First-principles data

According to GGA-PBEsol, Zn3CdTe4 (space group P-43m) has a Poisson's ratio (Voigt–Reuss–Hill average) of 0.310, a polycrystalline P-wave velocity of 3.629 km s⁻¹, a speed of sound (shear waves, polycrystal) of 1.904 km s⁻¹ and a Debye temperature Θ$_D$ from the average sound velocity of 205.8 K.